{"formula": "L10 titanium aluminide", "case": "at 9 gigapascals", "xc": "DFT (PBE)", "volume [Å³/atom]": 15.1}
{"formula": "MgHfSi2O7", "sg": "C2", "xc": "MACE-MPA-0 (machine-learned potential)", "volume [Å³/atom]": 11.8}
{"formula": "ordered PtS0.5Se1.5", "sg": "Pm, No. 6", "xc": "PBE+D3(BJ)", "remark": "doubtful", "density of states within about 0.4 eV of the Fermi level [states/eV per atom]": 0.220}
{"formula": "Fe2CoNi", "sg": "P2/m, No. 10", "case": "under biaxial strain of -2.4% in the (100) plane", "xc": "DFT-LDA", "density of states within about 0.2 eV of the Fermi level [states/eV per atom]": 1.143, "spin polarisation near the Fermi level [%]": -57.39, "largest spin moment on one atom [μB]": 2.486}
{"formula": "yttrium nickel borocarbide (YNi2B2C)", "sg": "I4/mmm, No. 139", "xc": "PW91", "volume [Å³/atom]": 10.9}
{"formula": "GdLiAl3", "sg": "I4mm, No. 107", "case": "in the GdCuAl3 lattice", "xc": "DFT (PBEsol)", "magnetic moment [μB/atom]": 1.41}
{"formula": "sodium antimonide (Na3Sb)", "sg": "Pmm2, No. 25", "case": "ε_[010] = +0.8%, uniaxial", "xc": "SevenNet-l3i5 (machine-learned potential)", "energy relative to the unstrained cell [meV/atom]": 0.178, "uniaxial stress, positive in tension [GPa]": 0.257}
{"formula": "double perovskite Ba2FeMoO6", "sg": "Fm-3m", "case": "+0.75% uniaxial strain along [111]", "xc": "PET-OMat-S (machine-learned potential)", "energy relative to the unstrained cell [meV/atom]": 0.409, "uniaxial stress, positive in tension [GPa]": 1.265}